Computed values

HSE06 on r²SCAN+rVV10 geometries run on AbC/AcB structure of antiparallel (AP) bilayer ZrSe2, εxx = εyy = +2%, atomic planes listed from the bottom, A/B/C for anions and a/b/c for cations (remark: not checked against measurements) finished: change in average atomic-site electrostatic potential from the bottom layer to the top layer = 32.4 mV
HSE06 on r²SCAN+rVV10 geometries run on α-In2Se3/α-In2Se3 bilayer (top layer fourfold side down, bottom layer fourfold side up, stacking AcBbA BcCaB), εxx = εyy = +1%, atomic planes listed from the bottom, A/B/C for anions and a/b/c for cations (remark: not checked against measurements; a layer's own planes slip at some shifts, so it may keep its form only by symmetry) finished: change in average atomic-site electrostatic potential from the bottom layer to the top layer = 5.7 mV